| Crystal | Space group | Case | Method | Remark | Result |
|---|---|---|---|---|---|
| MoO3 | Pna21 | electrons | HSE06+SOC | - | Seebeck coefficient at 600 K (doping 1e+18 per cm³) -677 μV/K; Seebeck coefficient at 600 K (doping 1e+19 per cm³) -479 μV/K; Seebeck coefficient at 600 K (doping 1e+20 per cm³) -288 μV/K; Seebeck coefficient at 600 K (doping 1e+21 per cm³) -116 μV/K |
| monoclinic GaO<sub>5</sub>SrTa | C2/c | - | r2SCAN meta-GGA | - | mean phonon frequency (Sr) 134 cm-1; mean phonon frequency (Ga) 257 cm-1; mean phonon frequency (Ta) 179 cm-1; mean phonon frequency (O) 446 cm-1 |
| CaB2O2(OH)4 | C2/c | electrons | HSE06+SOC | - | Seebeck coefficient at 900 K (doping 1e+18 per cm³) -560 μV/K; Seebeck coefficient at 900 K (doping 1e+19 per cm³) -363 μV/K; Seebeck coefficient at 900 K (doping 1e+20 per cm³) -178 μV/K |
| orthorhombic MoO<sub>8</sub>P<sub>2</sub> | P2<sub>1</sub>2<sub>1</sub>2 | electron carriers | HSE06+SOC | The electrons are so heavy that they may hop rather than move in bands, which the calculation assumes | Seebeck coefficient at 300 K (doping 1e+18 per cm³) -742 μV/K; Seebeck coefficient at 300 K (doping 1e+19 per cm³) -544 μV/K; Seebeck coefficient at 300 K (doping 1e+20 per cm³) -347 μV/K; Seebeck coefficient at 300 K (doping 1e+21 per cm³) -159 μV/K |
| rock-salt terbium nitride | - | - | r2SCAN meta-GGA | - | mean phonon frequency (Tb) 137 cm-1; mean phonon frequency (N) 397 cm-1 |
| tetragonal potassium tetrabromopalladate(II) | P4/mmm | - | r2SCAN and r2SCAN+rVV10 | - | static permittivity 5.0 |
| rhombohedral lanthanum scandate | R-3c | mobile holes (h⁺) | r2SCAN+SOC | - | Seebeck coefficient at 900 K (doping 1e+18 per cm³) 815 μV/K; Seebeck coefficient at 900 K (doping 1e+19 per cm³) 618 μV/K; Seebeck coefficient at 900 K (doping 1e+20 per cm³) 424 μV/K; Seebeck coefficient at 900 K (doping 1e+21 per cm³) 256 μV/K |
| triclinic BaCaLaO<sub>6</sub>Sb | P-1 | - | r2SCAN meta-GGA | - | electronic permittivity 3.90; ionic permittivity 19.7; refractive index 1.98; birefringence 0.032; reflectance below the gap 0.107; electronic polarisability 17.9 Å³ per formula unit |
| O3-NaCoO2 | R-3m | at 300 K | r2SCAN+U | - | cubic forces at classical thermal displacements percent of harmonic 14; four phonon percent of heat carrying phonons scattering 9; tunnelling percent of conductivity 0.00 |
| rhombohedral Cu<sub>3</sub>S<sub>3</sub>TeV | R3m | - | r2SCAN meta-GGA | - | largest Pockels coefficient 1.41 pm/V; largest n3r 30.5 pm/V; largest n3r over the permittivity along the field 3.70 pm/V |
| Sr2CoGe2O7 | P-421m | - | r2SCAN+U | - | rms displacement at 298 K (O, c) 0.094 Å; rms displacement at 298 K (O, perpendicular to c) 0.123 Å |
| orthorhombic CuLa<sub>2</sub>S<sub>5</sub>Ti | Cmc2<sub>1</sub> | - | r2SCAN meta-GGA | - | vibrational free energy (50 K) 36 meV/atom; vibrational free energy (100 K) 33 meV/atom; vibrational free energy (200 K) 16 meV/atom; vibrational free energy (298 K) -11 meV/atom; vibrational free energy (600 K) -135 meV/atom; vibrational free energy (1000 K) -359 meV/atom |